{"formula": "AuCu3In(1 0 0) slab", "sg": "Imma, no. 74", "case": "8.2 Å thick film", "xc": "r2SCAN+SOC", "remark": "doubtful: it includes the strain energy of another functional's geometry", "surface formation energy [J/m^2]": 1.26}
{"formula": "AsRhSr(11-20) slab", "sg": "P6_3/mmc, no. 194", "case": "4.2 Å thick film", "xc": "r2SCAN meta-GGA", "surface formation energy [J/m^2]": 0.99}
{"formula": "GeZr2", "sg": "I4/mcm, no. 140", "xc": "MS-B86bl", "mean density of states in a window of roughly ±0.2 eV centred on E_F [states/eV per atom]": 0.500}
{"formula": "CaCuLaNi(0 1 0) slab", "sg": "Amm2, no. 38", "case": "5.9 Å thick film", "xc": "SevenNet-l3i5 (machine-learned potential)", "surface formation energy [J/m^2]": 0.78}
{"formula": "ScHf3Ir12", "sg": "P4/mmm", "case": "neutral Ir vacancy (site 4 of 5), 32-atom cell, from the pure elements", "xc": "HSE06 hybrid DFT", "remark": "doubtful: it includes the strain energy of another functional's geometry", "E_f [eV]": 2.86}
{"formula": "Nb5PdRu6(0 0 1) slab", "sg": "Immm, no. 71", "case": "12.7 Å thick film", "xc": "DFT (PBEsol)", "mean density of states in a window of roughly ±0.2 eV centred on E_F [states/eV per atom]": 0.766}
{"formula": "PbSe2", "sg": "Pa-3", "xc": "HSE12", "computed lowest direct band-gap energy E_dir [eV]": 1.410}
{"formula": "Bi2O2Sr5", "sg": "P4/mmm, no. 123", "case": "S_{O}, site fraction 1/8", "xc": "r2SCAN+D3(BJ)", "substitutional energy [eV]": 1.70}
{"formula": "OSr2Te", "sg": "P4/nmm, no. 129", "case": "P_{Te}, site fraction 1/8", "xc": "HSE06 hybrid DFT", "remark": "doubtful: differences from other cells or methods may come from unequal k-meshes, smearings or other settings", "maximum local spin moment [μ_B]": 0.310}
{"formula": "zirconium disilicide", "sg": "C2/c, no. 15", "case": "Li_{Si} (next to 4 Si and 4 Zr), site fraction 1/20", "xc": "HSE06 hybrid DFT", "mean density of states in a window of roughly ±0.4 eV centred on E_F [states/eV per atom]": 0.191}
{"formula": "FeB-type zirconium monogermanide", "case": "Sb_{Ge}, site fraction 1/16", "xc": "DFT-LDA", "mean density of states in a window of roughly ±0.4 eV centred on E_F [states/eV per atom]": 0.348}
{"formula": "CSi5", "sg": "Cmc2_1, no. 36", "xc": "OFR2", "mean density of states in a window of roughly ±0.4 eV centred on E_F [states/eV per atom]": 0.080}
{"formula": "CdSSe2Zn2", "sg": "I-4m2, no. 119", "xc": "PET-MAD-S 1.6+D3(BJ) (machine-learned potential)", "bulk modulus B [GPa]": 63}
{"formula": "Ag5Ir8Rh", "sg": "Amm2, no. 38", "xc": "HSE06 hybrid DFT", "computed E_g [eV]": 0.00}
{"formula": "hexagonal tricobalt nitride", "case": "Fe_{Co}, site fraction 1/18", "xc": "HSE06 hybrid DFT", "mean density of states in a window of roughly ±0.4 eV centred on E_F [states/eV per atom]": 0.125, "spin polarization near the Fermi level [%]": 12.03, "net spin magnetization integrated over the cell [μ_B]": 38.99, "maximum local spin moment [μ_B]": 3.263}
{"formula": "C2Mo3N3Ta2", "sg": "P3m1, no. 156", "case": "Cr_{Mo} (site 1 of 3), site fraction 1/12", "xc": "PET-OMat-S (machine-learned potential)", "substitutional energy [eV]": 0.49}
{"formula": "BaO6Ru2Sr", "sg": "I-42m, no. 121", "xc": "r2SCAN meta-GGA", "computed E_g [eV]": 0.00}
{"formula": "Mg3Nb6O11", "sg": "P-3m1, no. 164", "case": "Gd_{Nb}, site fraction 1/12", "xc": "SevenNet-l3i5 (machine-learned potential)", "substitutional energy [eV]": -0.61}
{"formula": "O5Se2Tl2", "sg": "P1, no. 1", "case": "V_{Tl}⁰ (5-fold site), 27 atoms per supercell, pure elements as reference", "xc": "DFT-LDA", "remark": "doubtful: it includes the strain energy of another functional's geometry", "E_f [eV]": 2.27}
{"formula": "Ir2La2PdZn", "sg": "C2/m, no. 12", "xc": "r2SCAN+SOC", "mean atomic volume [Å3/atom]": 19.3}
{"formula": "AgCu4Ni8Sn3", "sg": "Pmmm, no. 47", "case": "Ge_{Sn} (site 1 of 2), site fraction 1/6", "xc": "DFT-LDA", "mean density of states in a window of roughly ±0.4 eV centred on E_F [states/eV per atom]": 0.490}
{"formula": "Au3Cu", "case": "(0001) thin film, ~12 Å thick ({0001} of the parent hexagonal lattice), outermost Au replaced by Pd", "xc": "HSE06 hybrid DFT", "mean density of states in a window of roughly ±0.2 eV centred on E_F [states/eV per atom]": 0.330}
{"formula": "Ca2Au3Ga4Al", "sg": "C222", "case": "Ge substituting for Ga (site 2 of 3), 1 in 12", "xc": "DFT (PBEsol)", "mean density of states in a window of roughly ±0.4 eV centred on E_F [states/eV per atom]": 0.391}
{"formula": "CoS6Ti3", "sg": "R-3, no. 148", "xc": "SevenNet-0 (machine-learned potential)", "mean atomic volume [Å3/atom]": 16.6}